Simulation summary

Compound	Space group	Case	Functional	Remark	CBM depth below vacuum [eV]
(100) Cs1 H2 O2 P1 surface	Pnma, No. 62	12.7 Å film	PBEsol	-	0.80
RhSeI	P21/m	sheet, 2 layers	r²SCAN+D3(BJ)	-	4.26
(100) ordered In₀.₂Ga₀.₈P₀.₈Sb₀.₂ surface	Imm2, No. 44	4.0 Å film	WC	-	3.70
(110) Cs2 F6 Na1 Ti1 surface	Fm3̄m, No. 225	9.3 Å film	r2SCAN	-	2.10
DySBr	Pmmn	sheet, 1 layer	HSE06+D3(BJ)	doubtful: this k-mesh is coarse for a metal	3.74
(110) Al2 Ge1 S1 surface	I4̄2d, No. 122	9.9 Å film	r2SCAN	-	4.48
Br2 Cd1 O2 Sn2	-	N at the O position in a sheet, 16.7% N	LDA	-	5.80
(112̄0) ordered Mg₀.₂Cd₀.₈Se₀.₄Te₀.₆ surface	R3m, No. 160	6.7 Å film	PBEsol	-	3.89
(100) Cu2 Mg1 Mn1 S4 surface	I4̄2m, No. 121	8.0 Å film	r²SCAN+rVV10	-	4.87
(001) trirutile MgBi₂O₆ surface	-	4.9 Å film	HSE06	-	5.44
(001) F6 Li1 P1 surface	Fm3̄m, No. 225	14.6 Å film	HISS	-	1.09
(112̄0) Ba1 Cd1 O1 Po1 surface	P6₃mc, No. 186	11.1 Å film	r2SCAN	-	2.71
InCrS3	-	Cl substituting for S (next to 1 Cr and 2 In) in a sheet, 1 in 12	HSE06	-	4.59
(100) Ag2 Ge1 Hg1 Te4 surface	I4̄2m, No. 121	6.3 Å film	HSE12s	-	4.13
SiSn	P4322	(001) surface, 5.9 Å film, hydrogen-capped	r2SCAN	-	3.27
(112̄0) Cl1 Cs1 F6 surface	R3̄m, No. 166	5.7 Å film	PBEsol	-	4.41
Cl2 Ge1 Y2	P3̄m1, No. 164	two-dimensional crystal, 2 layers	LDA	-	4.68
Al1 Si1 Te1	R3̄m, No. 166	two-dimensional crystal, 1 layer	LDA	-	3.52
(110) Br3 Cs1 Pd1 surface	C2/c, No. 15	19.0 Å film	HSE06	-	3.77
(112̄0) Mo1 N2 Zn1 surface	P6₃mc, No. 186	4.3 Å film	optB88-vdW	-	4.91
(110) Cu1 O6 Y3 surface	P1̄, No. 2	5.8 Å film	PBEsol	-	4.78
(100) B1 Ge1 Na1 O4 surface	I4̄, No. 82	12.1 Å film	vdW-DF-cx	-	4.21
(112̄0) Ag1 Sc1 Te2 surface	R3m, No. 160	8.4 Å film	PBEsol	-	4.33
(101̄1) Bi2 O6 Sr1 surface	P6₃/mcm, No. 193	8.8 Å film	HSE06	-	5.95